Within r2SCAN+rVV10, monoclinic BaCu2SiTe4 (Cc) is found to have a mean atomic volume of 29.7 Å³ per atom.
tetragonal Al2GeSe (P-4m2) was studied in HSE06 with spin-orbit coupling where it matters, averaged at 300 K, over all directions, where its average hole effective mass (HSE06) equals 0.44 m_0.
orthorhombic LaPt (Cmcm) was studied in r2SCAN meta-GGA, where its magnetization M equals 0.00 μB per atom.
Within r2SCANh, rhombohedral InTaO3 (R3m) is found to have a computed bandgap of 1.29 eV.
tetragonal InGaTe5 (I-4) was studied in r2SCAN meta-GGA, where its mean atomic volume equals 34.7 Å³ per atom.
Within PBE0, rhombohedral KScTi2O6 (R-3) is found to have an enthalpy of formation of -3.15 eV atom⁻¹.
trigonal Y4Mg3In14Sn3N24 (P3) was studied in r2SCAN meta-GGA, where its shear modulus G equals 58 GPa and its modulus of elasticity equals 152 GPa.
Within DFT-LDA, cubic CaSn3 (Pm-3m) is found to have a shear modulus G of 29 GPa and a modulus of elasticity of 74 GPa.